When EtSH adsorbed on GaAs(100)-(2×2), ending in As dimers with one H each (0.78 intact molecules per nm²) is calculated with r2SCAN+rVV10, the closest nonbonded contact between adsorbate S and surface As is 3.70 Å.